Calculated properties

[optB86b-vdW] PdO2F (space group C2221): density of states within about 0.2 eV of the Fermi level = 0.486 states/eV per atom
[DFT (PBEsol)] Sc₃Te₂S₂ (space group C2/m): density of states within about 0.2 eV of the Fermi level = 0.305 states/eV per atom
[HSE06 hybrid DFT] Zr₈W (space group I4/mmm), biaxial ε_∥ = +0.5%, (001) plane: density of states within about 0.2 eV of the Fermi level = 1.272 states/eV per atom
[LDA (VWN)] Au₅Sn (space group P2/m): density of states within about 0.2 eV of the Fermi level = 0.324 states/eV per atom
[r²SCAN+rVV10] tungsten oxydichloride (space group C2/m), at 3 GPa: density of states within about 0.2 eV of the Fermi level = 0.233 states/eV per atom
[DFT (PBEsol)] Mg₄ZnGa (space group P4/mmm): density of states within about 0.2 eV of the Fermi level = 0.395 states/eV per atom
[AM05] PdNi₂B (space group Cmcm): density of states within about 0.2 eV of the Fermi level = 0.640 states/eV per atom
[SCAN+rVV10] AuIn₂SnBi (space group P3m1): density of states within about 0.2 eV of the Fermi level = 0.457 states/eV per atom
[GAM] Hf₄TiPt₃ (space group Cmmm): density of states within about 0.2 eV of the Fermi level = 1.347 states/eV per atom
[AM05] Mg₂Cu (space group P3̄m1): density of states within about 0.2 eV of the Fermi level = 0.351 states/eV per atom
[GW (G₀W₀@PBEsol)] CaMg2La (space group Fm-3m): density of states within about 0.2 eV of the Fermi level = 0.833 states/eV per atom, mean Fermi velocity = 4.217 10⁵ m/s
[BEEF-vdW] Sc₅SbBi₄ (space group Immm): density of states within about 0.2 eV of the Fermi level = 0.197 states/eV per atom